BeNaKGeCl₆ in R3, no. 146 (ε_biax = +1% in the (0001) plane) was studied in r²SCAN (remark: doubtful), where its orientationally averaged effective hole mass (harmonic average) equals 4.699 m₀.
Within PBEsol, CoV₅ in Cmmm, no. 65 (+1.5% equibiaxial strain in (001), other strain components zero) is found to have a theoretical energy gap of 0.00 eV.
Within r²SCAN, PtNa₂C₆N₆ in P3̄1m, no. 162 (ε_biax = +1.5% in the (0001) plane) is found to have a theoretical minimum direct band gap of 5.918 eV.
IrMgKCl₆ in P312, no. 149 was studied in PBEsol, where its K_0 equals 20 GPa.
Within r²SCAN, Ag₅SbS₄ in C2/m, no. 12 (uniaxially strained by +2% along [100], zero transverse strain) is found to have a total energy per atom referenced to zero strain of 2.705 meV/atom and a tension-positive uniaxial stress of 2.176 GPa.
Within PET-OMat-S (machine-learned potential), AuAgNa₂Se₂ in P6̄m2, no. 187 is found to have a K_0 of 34 GPa.
Within r²SCAN, Al₂Cu₂PtRh in Fmm2, no. 42 is found to have a theoretical density of 9.302 g/cc, an average nearest-neighbour interatomic distance of 2.468 Å, a unit-cell edge length a of 5.138 Å, a lattice parameter b of 9.241 Å, a unit-cell parameter c of 7.204 Å and a Rh-site bond length averaged over the 9 nearest neighbours of 2.655 Å.
Sn₂PbMgSe₄ in P2/m, no. 10 (under +5.4% shear between [100] and [010]) was studied in HSE06, where its theoretical energy gap equals 0.00 eV.
KLaF₄ in P4/mmm, no. 123 (at the lattice parameters of LaAgF₄) was studied in PBEsol, where its C33 equals 102.7 GPa, its C44 equals 25.76 GPa, its Voigt-Reuss-Hill Poisson ratio ν_VRH equals 0.328, its longitudinal acoustic velocity (polycrystalline average) equals 5.275 km s⁻¹, its transverse acoustic velocity v_T in polycrystalline form equals 2.671 km s⁻¹ and its Θ_D (elastic) equals 356.9 K.
Sn₃HfS₇Se in R3m, no. 160 was studied in MACE-MPA-0 (machine-learned potential), where its K_0 equals 36 GPa.
Within MGGAC, CrNi2Al in Fm-3m is found to have a theoretical energy gap of 0.00 eV.
Within PBEsol, orthorhombic Sr2Ge in Pnma (on the lattice of Sr2Si) (remark: doubtful: the gap is so narrow that the bands may be inverted) is found to have a CBM effective mass of 0.15 m₀.
Pd₂Ni₂Fe₇Mn₃ in P4mm, no. 99 was studied in SevenNet-l3i5 (machine-learned potential), where its minimum optical phonon frequency ω_min at the Γ point (imaginary modes negative) equals 42.29 cm⁻¹.
Within PBEsol, Pd₂CoFe₃ in C2/m, no. 12 (remark: without LO-TO splitting) is found to have an ω_max(Γ) of 271 cm⁻¹.
Fe₃Cr in Pmmn, no. 59 was studied in MACE-MPA-0 (machine-learned potential) (remark: without LO-TO splitting), where its ω_max(Γ) equals 182 cm⁻¹.
AlGa₆As₆Sb in R3m, no. 160 (ε_biax = -1.5% in the (112̄0) plane) was studied in PBEsol, where its total energy per atom referenced to zero strain equals 4.857 meV/atom and its average in-plane stress (tensile positive) equals -2.154 GPa.
Within r²SCAN, Zn₄PbSSe₄ in I4̄m2, no. 119 is found to have an average volume per atom of 24.7 Å³/atom.
Ta6W5Mo in Immm was studied in SOGGA11, where its average volume per atom equals 17.1 Å³/atom.
Within rev-vdW-DF2, CuAsS4 in C2/m is found to have a formation energy from the elements of -0.03 eV/atom.
Within r2SCAN+rVV10, Sn₂HfS₅Se in Cm, no. 8 is found to have an average volume per atom of 23.5 Å³/atom.
Within PET-OMat-S (machine-learned potential), PtFe₅Mn₂ in P4mm, no. 99 is found to have a minimum optical phonon frequency ω_min at the Γ point (imaginary modes negative) of 76.80 cm⁻¹.
Ga₂CdZnBa in Imm2, no. 44 was studied in r²SCAN, where its K_0 equals 49 GPa.
In₂Ir₂Fe₂TiZr in P4̄m2, no. 115 (at the lattice parameters of ZrTiFe₂Ir₂Al₂) was studied in HSE06 (remark: doubtful), where its theoretical minimum direct band gap equals 1.046 eV.
ZrVS₂Se₂ in C2/m, no. 12 was studied in BEEF-vdW, where its average volume per atom equals 23.5 Å³/atom.